DFT results

Within ΔSCF r2SCAN with Berry-phase dipoles, the OV⁰ defect in cubic SiC at a strain of (+2, +2, −1)% is found to have a Stark dipole Δμ$_z$ of -0.614 D. OV⁰ in 3C-SiC at (+0.4, +0.4, 0)% strain was studied in r2SCAN, where its Stark dipole Δμ$_z$ equals -1.59 D.